Calculated properties

Compound; Symmetry; Method; ⟨V_Bader⟩(Tl) [Å³]; ⟨V_Bader⟩(Cu) [Å³]; ⟨V_Bader⟩(Rh) [Å³]; ⟨V_Bader⟩(F) [Å³]
RhCu3Tl2F12; C2/m, #12; r²SCAN+U; 33.9; 9.0; 10.6; 14.4